ZrHfS₂Te₂ (space group P2/m, No. 10), two-dimensional structure, 2 layers thick
functional: rVV10
cleavage energy Ecl: 0.41 J/m^2

SnTi₂ZrSe₈ (space group P2/m, No. 10), two-dimensional structure, 1 layer thick
functional: rev-vdW-DF2
cleavage energy Ecl: 0.35 J/m^2

ordered PtS₀.₇₅Se₁.₂₅ (space group Pm, No. 6), two-dimensional structure, 1 layer thick
functional: r²SCAN+D3(BJ)
cleavage energy Ecl: 0.43 J/m^2

silicon phosphide (SiP) (space group R3̄m, No. 166), two-dimensional structure, 2 layers thick
functional: DFT-LDA
cleavage energy Ecl: 0.20 J/m^2